DFT results

Within r2SCAN meta-GGA, Ta5CuGe2 (tantalum copper germanide) (I4/mcm) is found to have a current spin polarisation (positive for majority spin) of 0.00 %, a lowest intraband plasma frequency over all polarization directions of 3.00 eV, a plasma frequency maximized over polarization directions of 3.36 eV, an electron mean free path–resistivity product λρ_0 of 17.0 10⁻¹⁶ Ω m², a ρλ along the best axis of 15.8 10⁻¹⁶ Ω m² and a product of bulk resistivity and mean free path along the least favourable axis of 20.2 10⁻¹⁶ Ω m².